We ran r2SCAN meta-GGA on LiLa2Ni4Ge3 in #115 and found that its cell volume per atom is 17 Å³ per atom.